DFT results

crystal  space group  system  method  remark  result
NiSi$_{2}$  #225  Al in solid solution, rich limits set by the pure elements or spontaneous vacancies, ignoring other compounds  RPBE on r2SCAN geometries  the same calculation in r2SCAN missed its lab check; this route is in doubt  equilibrium activation energy of diffusion by Si vacancies, from its most stable site (Ni-rich) 1.43 eV; equilibrium activation energy of diffusion by Si vacancies, from its most stable site (Si-rich) 1.90 eV
TiSi  #62  Ge in solid solution, rich limits set by the pure elements or spontaneous vacancies, ignoring other compounds  optB86b-vdW on r2SCAN geometries  the same calculation in r2SCAN missed its lab check  equilibrium activation energy of diffusion by Si vacancies, from its most stable site (Ti-rich) 4.00 eV; equilibrium activation energy of diffusion by Si vacancies, from its most stable site (Si-rich) 5.54 eV